First-principles data

tetragonal (P42/nmc) ZrO2 with Ge on 3.12% of the cation sites and Sn on 3.12% of the cation sites, stress-free, one quasi-random Zr30GeSnO64 cell by r2SCAN+rVV10 -> mean Bader charge of Ge 2.49 e, mean Bader charge of Zr 2.70 e, mean Bader charge of Sn 2.59 e, mean Bader charge of O -1.34 e
Ge,Ce co-doped antipolar orthorhombic Pbca ZrO2 with 6.25% Ge and 6.25% Ce on the cation sites, stress-free, one quasi-random Zr28Ge2Ce2O64 cell by r2SCAN+rVV10 -> mean Bader charge of Ge 2.49 e, mean Bader charge of Zr 2.69 e, mean Bader charge of Ce 2.41 e, mean Bader charge of O -1.33 e